Computed values

At the PET-OMat-S (machine-learned potential) level, Zr$_4$InGeN$_2$ [P$\bar{6}$m2, #187] shows an enthalpy of formation of -1.2 eV per atom.
At the DFT (LDA) level, Tl$_2$SnPbS$_3$ [Cm, #8] shows an enthalpy of formation of -0.5 eV per atom.
According to SOGGA11, ScGaN2 [P4/nmm] has an enthalpy of formation of -0.9 eV per atom.
At the rVV10 level, LaSc$_2$H$_3$At$_6$ [Cm, #8] shows an enthalpy of formation of -1.0 eV per atom.
According to DFT-PBEsol, WTaNbRu3 [P4mm] has an enthalpy of formation of -0.1 eV per atom.
At the DFT-r2SCAN level, ordered TiNiGe$_{0.5}$Si$_{0.5}$ [R3m, #160] shows an enthalpy of formation of -0.8 eV per atom.
According to SCAN+rVV10, Ge$_3$STe$_5$ [P3m1, #156] has an enthalpy of formation of 0.0 eV per atom.
According to HSE06+D3(BJ), NbHgI4 [C2/m] has an enthalpy of formation of -0.6 eV per atom.
According to PET-OMat-S (machine-learned potential), Ni$_9$FeSn$_2$ [Immm, #71] has an enthalpy of formation of -0.1 eV per atom.
According to SevenNet-0 (machine-learned potential), ordered YHf$_{0.75}$Zr$_{0.25}$Sb [C2/m, #12] has an enthalpy of formation of -0.8 eV per atom.
At the PET-MAD-S 1.6 (machine-learned potential) level, LiZrRhSi [F$\bar{4}$3m, #216] shows an enthalpy of formation of -0.7 eV per atom.
At the DFT-PBEsol level, TiZr$_2$Zn$_3$ [P4/mmm, #123] shows an enthalpy of formation of -0.3 eV per atom.
At the rMS-RPBEl level, PdNi2Al [P4/mmm] shows an enthalpy of formation of -0.5 eV per atom.
According to SCAN+rVV10, YRuIrSi2 [I-4m2] (remark: doubtful: it includes the strain energy of another functional's geometry) has an enthalpy of formation of -1.2 eV per atom.
At the DFT-r2SCAN level, Li$_2$CaMgBrCl$_5$ [P1, #1] shows an enthalpy of formation of -2.2 eV per atom.
According to DFT-HSE06, RbTaF$_6$ [Fm$\bar{3}$m, #225] has an enthalpy of formation of -3.4 eV per atom.
According to DFT-HSE06, Cu$_2$HgSiS$_4$ [Pc, #7] has an enthalpy of formation of -0.5 eV per atom.
At the DFT (LDA) level, Cu2InGaSe4 [I-42m] shows an enthalpy of formation of -0.4 eV per atom.
According to r2SCAN+SOC, InScY$_4$Sb$_6$ [Cm, #8] has an enthalpy of formation of -0.9 eV per atom.
According to DFT-PBEsol, Mo2RuAl [P4mm] has an enthalpy of formation of -0.1 eV per atom.
At the DFT-HSE06 level, Gd$_2$In [P6$_3$/mmc, #194] (remark: doubtful: it includes the strain energy of another functional's geometry) shows an enthalpy of formation of -0.4 eV per atom.
At the SevenNet-l3i5 (machine-learned potential) level, Mg$_2$Ga$_2$O$_5$ [R3m, #160] shows an enthalpy of formation of -2.2 eV per atom.
According to optB88-vdW, ZrAsSe [Immm, #71] has an enthalpy of formation of -1.2 eV per atom.
At the DFT-r2SCAN level, CaMg$_5$La$_4$ [P2/m, #10] shows an enthalpy of formation of 0.0 eV per atom.
At the DFT-HSE06 level, Pb$_6$HgSe$_3$Te$_4$ [R3m, #160] shows an enthalpy of formation of -0.3 eV per atom.
At the optB88-vdW level, HfSnGe$_2$O$_8$ [Imm2, #44] (remark: doubtful: it includes the strain energy of another functional's geometry) shows an enthalpy of formation of -2.3 eV per atom.
At the DFT-r2SCAN level, BaSr2WO6 [C2/m] shows an enthalpy of formation of -2.9 eV per atom.
At the PET-OMat-S+D3(BJ) (machine-learned potential) level, MgCd₂SeSTe [Cm] shows an enthalpy of formation of -0.7 eV per atom.
At the DFT-r2SCAN level, ScPdGa$_5$ [P4/mmm, #123] shows an enthalpy of formation of -0.5 eV per atom.
At the r2SCAN+D3(BJ) level, ordered InSe$_{0.5}$S$_{0.5}$ [P2/m, #10] shows an enthalpy of formation of -0.7 eV per atom.
According to DFT-PBEsol, AlB$_2$PAs$_2$ [Imm2, #44] has an enthalpy of formation of -0.1 eV per atom.
According to DFT-PBEsol, ordered Ta$_{0.5}$Nb$_{0.5}$Si$_2$ [Cm, #8] has an enthalpy of formation of -0.2 eV per atom.